Formula & System & Functional & Remark & Result \\
\hline
atomic H adsorbed on Ru(0001) precovered with 1.3 cymene per nm² & 1.59 nm² cell, cymene: p-cymene & rev-vdW-DF2 & this method missed its lab check on clean surfaces & formation energy w.r.t. H2 gas -0.63 eV \\
O_i in a-In-Ga-Zn-O (In:Ga:Zn = 5:1:3) & at a site where it rests at charge 0 as a peroxide ion, with O bonded to Zn at 2.03 Å, In at 2.18 Å, In at 2.65 Å, and O bonded to In at 2.10 Å, In at 2.16 Å, Fermi level at the conduction band minimum, against ½O2 & HISS & a learned potential made the glass; not checked against measurements, and a related check on crystals missed; one site in one model & energy required to form the defect in charge state 0 1.05 eV; energy required to form the defect in charge state -2 -1.07 eV \\
interstitial N2 molecule in a-InZnO with In:Zn = 1:2 & mean over sites beside voids, Fermi level at the conduction band minimum, against N2 gas & HSE06 & a learned potential made the glass; not checked against measurements; without dispersion & energy required to form the defect in charge state 0 1.70 eV \\
SiCl(CH3)2* on Co(0001) & - & optB88-vdW//rev-vdW-DF2 & the same calculation in rev-vdW-DF2 missed its lab check; some starts fell apart, so it may be short-lived & E_f (vs. CH4(g), SiH4(g), HCl(g), H2(g)) -1.68 eV \\
a-Al2O3/a-InGaZnO4 interface with a nearby oxygen vacancy & 3.1 Å into the amorphous Al2O3 from interface 2, at a site bonded to 3 Al, Fermi level at the VBM of amorphous InGaZnO4, against O2 molecules & HISS & one site in one model; not checked against measurements & formation energy of the +1 charge state 1.85 eV; formation energy of the 0 charge state 6.11 eV \\
Co(tmeda) adsorbed on Co/Si-terminated CoSi(100) & tmeda: tetramethylethylenediamine & RPBE//rev-vdW-DF2 & the same calculation in rev-vdW-DF2 missed its lab check & E_f (vs. Co(s), CH4(g), NH3(g), H2(g)) 7.54 eV \\
BBB adsorbed on Al-terminated Al3Ta(110) & - & rev-vdW-DF2 & this method missed its lab check & formation energy relative to BH3(g) and H2(g) -1.03 eV \\
CHNHC* on Ni(111) & - & r2SCAN+rVV10//rev-vdW-DF2 & the same calculation in rev-vdW-DF2 missed its lab check & formation energy E_f with respect to gaseous CH4, NH3 and H2 3.95 eV \\
BH on Cl-precovered Mo(110) (8.9 Cl/nm²) & 1.12 nm² cell & rev-vdW-DF2 & this method missed its lab check on clean surfaces & formation energy relative to BH3(g) and H2(g) -1.04 eV; adsorption energy relative to that on the clean surface (positive = destabilized) 0.62 eV \\
Si(CH3)2(N(C(CH3)(NCH3))(CH3)) on Cu(111) & - & RPBE//rev-vdW-DF2 & the same calculation in rev-vdW-DF2 missed its lab check & E_f (vs. CH4(g), NH3(g), SiH4(g), H2(g)) 6.53 eV \\
a-InGaZnO (In:Ga:Zn = 2:3:1) with one O atom replaced by N & at an O site originally bonded to Ga at 1.83 Å, Ga at 1.87 Å, In at 2.16 Å, Fermi level at the conduction band minimum, against ½N2 and ½O2 & DD-PBE0 & a learned potential made the glass; not checked against measurements, and a related check on crystals missed; a single hole may be bound too weakly; one site in one model & energy required to form the defect in charge state 0 4.92 eV \\
O-site Cl in amorphous Ga-Zn mixed oxide ([Ga]:[Zn] = 1:1) & at an O site originally bonded to Ga at 1.79 Å, Zn at 1.90 Å, Zn at 1.95 Å, Fermi level at the conduction band minimum, against ½Cl2 and ½O2 & HSE06 (relaxed in HSE06) & a learned potential made the glass; not checked against measurements; one site in one model & energy required to form the defect in charge state +1 2.36 eV \\
Al(CH3)I adsorbed on the Al/Sc termination of Al3Sc(111) & - & rev-vdW-DF2 & this method missed its lab check & E_f (vs. Al(s), CH4(g), HI(g), H2(g)) -1.74 eV \\
CH2CHO* on Ir(111) & - & rev-vdW-DF2 & this method missed its lab check & formation energy E_f with respect to gaseous CH4, H2O and H2 1.90 eV \\
nitrogen substituting for oxygen in amorphous InGaZnO4 with a low density of 5.53 g/cm³ & at an O site originally bonded to Ga at 1.86 Å, Zn at 1.96 Å, In at 2.11 Å, Fermi level at the conduction band minimum, against ½N2 and ½O2 & r2SCAN & a learned potential made the glass; not checked against measurements, and a related check on crystals missed; a single hole may be bound too weakly; one site in one model & energy required to form the defect in charge state 0 4.42 eV \\
an O vacancy near the interface of amorphous HfO2 on monolayer WSe2 & 3.5 Å into the amorphous HfO2 from interface 2, at a site bonded to 4 Hf, Fermi level at the VBM of monolayer WSe2, against O2 molecules & HSE06+D3(BJ) & one site in one model; not checked against measurements & formation energy of the 0 charge state 6.11 eV \\